Simulation summary

Within r²SCAN, an O atom (bonded to 1 In and 3 Zn; 2.57 Å from the defect) at an O vacancy holding one H (charge -1; as H on metal; the missing O was bonded to 1 In, 1 Ga and 2 Zn; nearest metals Zn at 1.5 Å, Ga at 1.7 Å, Zn at 2.0 Å, In at 2.6 Å and Ga at 3.5 Å) in amorphous In-Ga-Zn oxide (In:Ga:Zn = 1:3:6) (remark: not checked against measurements; a learned potential made the glass; metals trap two of the electrons, and in HSE06 such forms are almost never as stable as charge +1; without the cell's charged background, about 0.2 eV higher per unit of positive charge; with the core hole its sign may differ) is found to have an initial-state O 1s binding energy relative to the average for oxygen in the defect-free film of -0.04 eV and an O 1s BE shift (initial state only, same atom, defective minus pristine) of -0.51 eV. Within r²SCAN, an O atom (bonded to 4 In; 2.83 Å from the defect) at an O vacancy (charge 0; the missing O was bonded to 2 In and 2 Ga; nearest metals Ga at 1.6 Å, Ga at 1.7 Å, In at 2.6 Å, In at 2.8 Å and Ga at 3.4 Å) in amorphous In-Ga oxide (In:Ga = 2:1) (remark: not checked against measurements; a learned potential made the glass; includes a lasting rearrangement of the glass; with the core hole its sign may differ) is found to have an initial-state O 1s binding energy relative to the average for oxygen in the defect-free film of 0.31 eV and an O 1s BE shift (initial state only, same atom, defective minus pristine) of -0.03 eV.